Formula & Space group & Case & Method & Result \\
\hline
hexagonal lanthanum oxysulphide & P-3m1 & +4.5% (0001) biaxial strain & DFT-PBEsol & calculated bandgap 3.03 eV \\
Mg5Sc3 & I4/mmm & - & MACE-MPA-0 (machine-learned potential) & shear modulus (VRH average) 26.02 GPa; isotropic Young's modulus in the Voigt–Reuss–Hill (VRH) scheme 66.09 GPa; c11 95.44 GPa; c12 9.04 GPa; c13 41.38 GPa; c33 57.04 GPa \\
Fe5PdPt6 & Immm & - & EAM (force field) & bulk modulus K 229 GPa \\
rhenium & P6_3/mmc & - & hybrid DFT (HSE06) & mean density of states in a window of roughly ±0.2 eV centred on E_F 0.525 states/eV per atom; mean Fermi speed 7.023 10⁵ m/s \\